Computed values

formula, symmetry, system, theory, remark, result
baddeleyite-type HfO2, -, "hafnium-site titanium adjacent to a missing oxygen atom, charge 0, spin 1, on the O site with 3 Hf at a mean 2.08 Å, about C1 symmetry, nucleus: O with 4 Hf at 2.10 to 2.30 Å, 6.01 Å from the atom with the most spin", r2SCAN on HSE06 geometries, -, e²qQ/h for ¹⁷O -1.02 MHz; net unpaired spin inside the atomic Voronoi polyhedron 0.009 electrons
α-quartz SiO2, -, "gold interstitial, charge +2, spin 1/2, about C2 symmetry, nucleus: O with 2 Si at 1.64 to 1.66 Å, 2.47 Å from the atom with the most spin, mean of 2 alike", PBEsol on HSE06 geometries, "the sign means little, as η is near 1", e²qQ/h for ¹⁷O -4.40 MHz
alpha-Al2O3, R-3c, "Hf on Al's site, charge 0, spin 1/2, about C3 symmetry, nucleus: O with 4 Al at 1.86 to 1.98 Å, 3.3 Å from the atom with the most spin, mean of 3 alike", r2SCAN on HSE06 geometries, -, e²qQ/h for ¹⁷O 2.21 MHz; net unpaired spin inside the atomic Voronoi polyhedron 0.033 electrons